Simulation summary

Calculations on the complex formed by a Ca-on-Zr substitution and a Si-on-Zr substitution in monoclinic ZrO<sub>2</sub> (space group P2<sub>1</sub>/c) (charge state -2) with r2SCAN (remark: such values missed their lab check, which had only other elements) yield a defect-induced change in the 3d binding energy of one zirconium atom 3.8 Å from the center of the defect (initial-state model, relative to the perfect crystal) of -0.75 eV.

Calculations on the complex formed by a Ta-on-Hf substitution and a Zr vacancy in HfZrO<sub>4</sub> (space group Pc) (defect with net charge -1 in the polar orthorhombic polymorph, (001) planes occupied alternately by hafnium and zirconium) with r2SCAN (remark: such values missed their lab check, which had only other elements) yield a defect-induced change in the 3d binding energy of one zirconium atom 4.0 Å from the center of the defect (initial-state model, relative to the perfect crystal) of -0.13 eV, a defect-induced change in the 3d binding energy of one zirconium atom 4.6 Å from the center of the defect (initial-state model, relative to the perfect crystal) of -0.45 eV, a defect-induced change in the 4f binding energy of one hafnium atom 4.6 Å from the center of the defect (initial-state model, relative to the perfect crystal) of -0.34 eV, a defect-induced change in the 3d binding energy of one zirconium atom 4.8 Å from the center of the defect (initial-state model, relative to the perfect crystal) of -0.05 eV and a defect-induced change in the 4f binding energy of one hafnium atom 5.6 Å from the center of the defect (initial-state model, relative to the perfect crystal) of -0.36 eV.